formula & space group & system & method & remark & result \\
\hline
ordered Ge$_{0.5}$Si$_{0.5}$C & Ama2, orthorhombic & (100)-oriented surface, 10.6-Å-thick slab & r²SCAN & - & mean distance to the nearest neighbour 1.711 Å; distance between the film's outermost nuclei 10.38 Å; shortest distance between two atoms 1.272 Å \\
Au2 Cu1 & Pnma, orthorhombic & (010)-oriented surface, 6.0-Å-thick slab & GGA-PBEsol & - & mean distance to the nearest neighbour 2.636 Å; distance between the film's outermost nuclei 4.107 Å; shortest distance between two atoms 2.627 Å \\
Al1 Pd4 Zn1 Zr2 & P$\bar{3}$m1, trigonal & (10$\bar{1}$0)-oriented surface, 11.1-Å-thick slab & r²SCAN & - & mean distance to the nearest neighbour 2.582 Å; distance between the film's outermost nuclei 9.767 Å; shortest distance between two atoms 2.511 Å \\
CaNbBi2O8 & Cmmm & (010) surface, 3.6 Å film & r²SCAN & - & mean distance to the nearest neighbour 2.068 Å; distance between the film's outermost nuclei 2.718 Å; shortest distance between two atoms 1.921 Å \\
Ge2 Nb2 Ti1 & P4/mbm, tetragonal & (100)-oriented surface, 6.7-Å-thick slab & r²SCAN & - & mean distance to the nearest neighbour 2.620 Å; distance between the film's outermost nuclei 5.450 Å; shortest distance between two atoms 2.606 Å \\
Al1 In6 Mg5 & Immm, orthorhombic & (001)-oriented surface, 13.6-Å-thick slab & r²SCAN & - & mean distance to the nearest neighbour 3.117 Å; distance between the film's outermost nuclei 11.49 Å; shortest distance between two atoms 3.081 Å \\
Hf1 Mn4 P2 & P4$_2$/mnm, tetragonal & (100)-oriented surface, 10.1-Å-thick slab & GGA-PBEsol & doubtful & mean distance to the nearest neighbour 2.324 Å; distance between the film's outermost nuclei 9.636 Å; shortest distance between two atoms 2.219 Å \\
SrCaAg & C2/m & (001) surface, 7.2 Å film & r²SCAN & - & mean distance to the nearest neighbour 3.049 Å; distance between the film's outermost nuclei 5.971 Å; shortest distance between two atoms 2.872 Å \\
Cr12Sn3Si & Fm-3 & - & r²SCAN & doubtful & mean distance to the nearest neighbour 2.318 Å \\
O3 Os1 Tl1 & R$\bar{3}$, rhombohedral & (10$\bar{1}$1)-oriented surface, 9.0-Å-thick slab & r²SCAN & - & mean distance to the nearest neighbour 2.020 Å; distance between the film's outermost nuclei 9.417 Å; shortest distance between two atoms 1.757 Å \\
ordered Hf$_{0.25}$Zr$_{0.25}$Ti$_{0.5}$S$_2$ & C2/m, monoclinic & 2D form, 1L & HSE06+D3 & - & mean distance to the nearest neighbour 2.448 Å; height between the outermost atoms 2.885 Å; lattice constant a 3.525 Å; lattice constant b 12.20 Å \\
WIr3 & - & (100) film, about 9 Å thick ({0001} on the underlying hexagonal axes), with Co for the outermost Ir & GGA-PBEsol & - & mean distance to the nearest neighbour 2.509 Å; height between the outermost atoms 6.183 Å; distance from a replaced site to the nearest atom of the rest of the film 2.478 Å \\
VWMoRu & F-43m & (110) surface, 4.3 Å film & r²SCAN & - & mean distance to the nearest neighbour 2.469 Å; distance between the film's outermost nuclei 2.138 Å; shortest distance between two atoms 2.454 Å \\
Sr3Au2In7 & C2/m & (100) surface, 15.0 Å film & r²SCAN & - & mean distance to the nearest neighbour 3.002 Å; distance between the film's outermost nuclei 13.48 Å; shortest distance between two atoms 2.687 Å \\
TiCu8 & I4/mmm & (100) surface, 7.7 Å film & r²SCAN & - & mean distance to the nearest neighbour 2.499 Å; distance between the film's outermost nuclei 6.386 Å; shortest distance between two atoms 2.465 Å \\
Ag5 Ir1 Sc6 & Cmmm, orthorhombic & (010)-oriented surface, 21.4-Å-thick slab & r²SCAN & - & mean distance to the nearest neighbour 2.836 Å; distance between the film's outermost nuclei 19.11 Å; shortest distance between two atoms 2.705 Å \\
In1 Pd1 Ti1 & - & (10$\bar{1}$0) surface slab, ≈8 Å thick, In → Ga substitution at the outermost In sites & GGA-PBEsol & - & mean distance to the nearest neighbour 2.576 Å; height between the outermost atoms 6.476 Å; distance from a replaced site to the nearest atom of the rest of the film 2.574 Å \\
Ge2 La2 Pd1 & C2/m, monoclinic & (010)-oriented surface, 4.4-Å-thick slab & r²SCAN & - & mean distance to the nearest neighbour 2.638 Å; distance between the film's outermost nuclei 3.147 Å; shortest distance between two atoms 2.417 Å \\
Pd6 Pt2 V1 & Fmmm, orthorhombic & (100)-oriented surface, 5.8-Å-thick slab & r²SCAN & - & mean distance to the nearest neighbour 2.597 Å; distance between the film's outermost nuclei 4.008 Å; shortest distance between two atoms 2.527 Å \\
VMo4 & C2/m & (010) surface, 8.7 Å film & r²SCAN & - & mean distance to the nearest neighbour 2.603 Å; distance between the film's outermost nuclei 6.480 Å; shortest distance between two atoms 2.580 Å \\
Ga3AlP2Sb2 & P3m1 & (11-20) surface, 6.1 Å film & r²SCAN & - & mean distance to the nearest neighbour 2.413 Å; distance between the film's outermost nuclei 4.878 Å; shortest distance between two atoms 2.305 Å \\
Pd3CuIn2 & P4/mmm & (110) surface, 4.6 Å film & r²SCAN & - & mean distance to the nearest neighbour 2.655 Å; distance between the film's outermost nuclei 2.745 Å; shortest distance between two atoms 2.534 Å \\
Ag1 Cu2 Pt1 & P4/mmm, tetragonal & (110)-oriented surface, 7.9-Å-thick slab & r²SCAN & - & mean distance to the nearest neighbour 2.583 Å; distance between the film's outermost nuclei 6.152 Å; shortest distance between two atoms 2.547 Å \\
Au3 Cu1 & Pmmn, orthorhombic & (100)-oriented surface, 11.6-Å-thick slab & r²SCAN & - & mean distance to the nearest neighbour 2.766 Å; distance between the film's outermost nuclei 9.467 Å; shortest distance between two atoms 2.723 Å \\